DFT results

Task: estimate the rev-vdW-DF2//r²SCAN+rVV10 result for the reaction O(surface) + H2S(g) → S(surface) + H2O(g) on initially bare α-Al2O3(1-102), after replacing 4.1 O per nm² by S (1.22 nm² cell) (remark: not checked against measurements).
Answer: mean energy of reaction for building up this coverage from zero 0.66 eV and mean energy of reaction for raising the coverage from 1.6 per nm² to this value 0.69 eV